First-principles data

binary-encounter-Bethe (BEB) theory on Hartree-Fock orbitals with an ωB97M-V threshold run on gaseous Mo(iPr)Cl5, name: pentachloro(isopropyl)molybdenum (remark: not checked against measurements; Hartree-Fock's electronic state may differ from DFT's) finished: total cross section for ionization by electron impact at 70 eV = 26.8 Å², total cross section for ionization by electron impact at 100 eV = 26.0 Å², total cross section for ionization by electron impact at 200 eV = 20.5 Å², total cross section for ionization by electron impact at 500 eV = 11.9 Å², total cross section for ionization by electron impact at 1000 eV = 7.19 Å²
r2SCAN+rVV10 run on amorphous SiO2 bearing 4.1 OH groups per square nanometer, Mo atom (in Cl2MoO; bonded to O and 2 Cl, and to 2 O of the surface) of the adsorbed product of the step O-H* + O-MoOCl3* → (O)2MoOCl2* + HCl (earlier: MoOCl4 binds at O-H and loses Cl as HCl), 0.69 nm⁻² coverage (remark: one small patch, and a learned potential made the glass; the surface is metastable, as it has a lower form; the product may have lower forms) finished: d_Mo-O = 1.66 Å, shortest Mo–Cl bond length = 2.30 Å, longest Mo–Cl bond = 2.37 Å, shortest Mo–O bond length to the surface = 1.86 Å, maximum Mo–O bond distance to the substrate = 1.87 Å, Δz above the uppermost heavy atom of the adsorbate-free surface = 0.0 Å
DFT (PBEsol) run on HfO2 (Pca2₁) doped with Ce at 6.25% of the cation sublattice, Hf30Ce2O64 SQS (one configuration), (001) film strained biaxially by -2%, collective polarization reversal, anions crossing the cation planes, Pbcm-mediated (remark: the same calculation in r2SCAN+rVV10 missed its lab check; real films switch at far lower fields) finished: ideal coercive field from the steepest point of the switching energy profile, forward = 20.3 MV/cm, theoretical intrinsic coercivity from the steepest slope of the polarization-reversal path, backward = 20.2 MV/cm
HSE06 (partly with r2SCAN force constants) + T-matrix and Boltzmann transport run on elemental silicon, interstitial Mg atom (Mg_i), [defect] = 1×10²⁰ cm⁻³, q = +2, ignoring scattering from mobile carriers (remark: the same calculation in r2SCAN missed its lab check on dopants that give free carriers) finished: lattice thermal conductivity (LTC) at T = 200 K = 200 W/m-K, lattice thermal conductivity (LTC) at T = 400 K = 90.4 W/m-K, lattice thermal conductivity (LTC) at T = 600 K = 59.6 W/m-K
r2SCAN-D4/SMD//B3LYP-D4 run on hydrolysis of the Si–N bond in the SiCN cluster model Si(NH2)3-N(CH3)SiH3 by H2O in aqueous solution, neat H₂O, associative path, 3 added explicit H₂O (remark: this method missed its lab check) finished: ΔG(separated reactants → adduct IM3) at 25 °C = 49.8 kJ/mol, ΔG‡ of TS4 (Si–N bond scission) measured from the separated reactants at 25 °C = 60.7 kJ/mol, G(product complex) − G(separated reactants) at 25 °C = -64.2 kJ/mol
transition-state theory on rev-vdW-DF2//r2SCAN+rVV10 run on bare (111) face of copper, reaction HfCp(NMe2)3 → C11H22HfN3* + H* (by C-H scission; HfCp(NMe2)3 = (cyclopentadienyl)tris(dimethylamido)hafnium) at a full inhibitor layer of ethanol (bound by EtOH → C2H5O* + ½ H2; 4.7 per nm²), 1.48 nm² supercell, gas pressure 10 Pa (remark: not checked against measurements; the inhibitors move aside, over an unknown barrier; with estimated vibrations) finished: activation energy for reaction out of the adsorbed state from the Arrhenius equation at 250 °C = 1.13 eV, log10 k_fwd (k_fwd in s⁻¹, adsorbed reactant) at 250 °C = 1.8, log10 of the probability of reaction per gas-surface collision at 250 °C = -14.3
r2SCAN-D4//ωB97X-D3(BJ) run on gas-phase dissociation Ru(allyl)Cl(CO)3 → RuCl(CO)3 + allyl (remark: not checked against measurements) finished: bond dissociation energy (BDE) at 0 K = 2.46 eV
ωB97M-V/SMD//B3LYP-D4 run on H3O⁺-promoted acid hydrolysis of the Si-F bond of the halogen-etched Si model cluster SiH2(SiH3)-F in water, microsolvated by 3 extra waters, 1 mol/L etchant, associative route (remark: this method missed its lab check; the change with temperature is unreliable; probably too high, as the hydronium must stay beside the bond) finished: activation free energy at 80 °C (largest rise from the reactants or any earlier minimum) = 81.5 kJ/mol, base-10 logarithm of the per-bond Eyring rate in s⁻¹ at 80 °C and an etchant concentration of 1 mol L⁻¹ = 0.8, activation free energy at 160 °C (largest rise from the reactants or any earlier minimum) = 94.7 kJ/mol, base-10 logarithm of the per-bond Eyring rate in s⁻¹ at 160 °C and an etchant concentration of 1 mol L⁻¹ = 1.5
DFT (PBEsol) run on hexagonal tantalum disilicide (space group P6222, hexagonal), Cu on the Ta site (Cu_Ta) (remark: not checked against measurements) finished: formation energy relative to the most stable Cu site in the extreme Ta-rich limit, where a native defect has zero formation energy = 4.35 eV, formation energy relative to the most stable Cu site in the extreme Si-rich limit, where a native defect has zero formation energy = 0.00 eV, formation energy above that of the most favorable Cu site, for chemical potentials at the middle of their allowed range = 1.24 eV
vdW-DF2 run on AlMeCl2 adsorbed on bare TiN(100), coverage 0.86 per nm², intact finished: shortest bond from adsorbate Al to surface N = 1.92 Å
r2SCAN meta-GGA run on β-Si3N4 (space group P63/m), Se on N's site, on the N site with 3 Si neighbours at a mean 1.74 Å, net spin 1 μB at charge -2 and 0 μB at charge -3 (remark: it has rearranged away from the named sites; one charge is never the lowest (negative U); such barriers missed their lab check, and real ones can be far lower) finished: nonradiative electron capture barrier in the Marcus approximation, charge state -2 before capture = 0.00 eV, activation barrier for capture of a hole at charge -3, Marcus model = 1.54 eV
r2SCAN-D4/SMD//B3LYP-D4 with 12 explicit outer waters run on dissociation of [NbOF3(OH)(H2O)]⁻ into [NbOF3(OH)2]²⁻ and H⁺ in water (remark: the same calculation in ωB97M-V/SMD missed its lab check; the method's mean absolute error on like measurements is 2.6 log units) finished: pKa (25 °C) = 4.7
ωB97M-V/SMD//B3LYP-D4 with no outer waters run on aqueous species Ga(C4H4O4)(H2O)5⁺, octahedral, singlet, ligand bound by 1 carboxyl O; ligand, in any protonation state: succinate finished: Ga–O(carboxyl) Wiberg bond index = 0.48, lowest Wiberg index between gallium and an aqua ligand = 0.38, highest WBI among the Ga–H2O bonds = 0.42
transition-state theory on rev-vdW-DF2//r2SCAN+rVV10 (no better than guessing on published processes) run on clean Cu(111) surface versus an a-Al2O3 surface with 7.2 OH groups per nm², initial uptake of HfCl4 with no inhibitor, precursor pressure at the surface 10 Pa (remark: this method missed its lab check on sticking probabilities; first steps on ideal surfaces, not a film's selectivity; one patch of a glass that a learned potential made; the limits are for a further step that takes 1 s or no time; the slab has a lower form; this approach missed its lab check on selectivity; uptake on Al2O3 may be too high) finished: lower bound on the uptake rate on Cu(111) relative to that on Al2O3 at 150 °C, as log10 = -8.8, lower bound on the uptake rate on Cu(111) relative to that on Al2O3 at 250 °C, as log10 = -10.2, lower bound on the uptake rate on Cu(111) relative to that on Al2O3 at 350 °C, as log10 = -11.1, upper bound on log10 of the uptake-rate ratio, Cu(111) to Al2O3, at 150 °C = 0.0, upper bound on log10 of the uptake-rate ratio, Cu(111) to Al2O3, at 250 °C = 0.0, upper bound on log10 of the uptake-rate ratio, Cu(111) to Al2O3, at 350 °C = -0.1
RPBE//r2SCAN+rVV10 run on otherwise H-covered Ge(110), reaction AsH3(g) → AsH2* + H* (dissociative adsorption) at two bonded surface atoms (bare Ge and bare Ge), 1.36 nm² cell (remark: r2SCAN+rVV10 missed its lab check on barriers) finished: surface reaction barrier from the adsorbed reactant, E_act = 0.69 eV, TS energy vs. separated reactants = 0.71 eV, energy barrier of the reverse step = 1.64 eV
rev-vdW-DF2 on r2SCAN+rVV10 geometries run on one Bi atom on free-standing monolayer 1H-WS2 with a vacancy of one W and three of its S neighbours (cut from the upper face) (remark: the same calculation in r2SCAN+rVV10 missed its lab check) finished: E_sheet + E_free atom − E_sheet+atom at the most stable site = 2.51 eV, transition-state energy relative to the isolated atom, for passage through the sheet = -0.78 eV, energy at the global minimum site vs. adatom on the pristine sheet = -2.18 eV, energy of the penetration transition state referenced to the adatom on the pristine sheet = -0.45 eV